Simulation summary

cubic Ti₆InGaSe (space group F4̄3m) was studied in TM, where its ΔE_mix vs. Fm3̄m Ti₆Ga₂Se and Fm3̄m Ti₆In₂Se equals 5.600 meV atom⁻¹.